First-principles data

According to MACE-MPA-0 (machine-learned potential), TiNbO4 (Cmmm) has a relative total energy (Pmn21 phase taken as zero) of 0.010 meV per atom. According to PBEsol, KF (Fm-3m) (-2% uniaxial strain along [001]) has a strain energy of 2.026 meV per atom and a σ_uniaxial (tensile > 0) of -1.535 GPa. According to Stillinger-Weber (force field), HgZn3S3Se (P3m1) has a lowest optical-branch frequency at the BZ center (negative for an imaginary mode) of 45.31 cm-1. According to MACE-MPA-0+D3(BJ) (machine-learned potential), Y2TaNbO8 (P2) has an arithmetic mean of the Voigt and Reuss shear moduli of 64.99 GPa, a Hill-averaged Young's modulus of 170.3 GPa, a ν_VRH of 0.310, a polycrystalline longitudinal sound velocity of 6.053 km s⁻¹, a transverse acoustic velocity vT in polycrystalline form of 3.176 km s⁻¹ and a Debye temperature derived from elastic moduli of 456.3 K.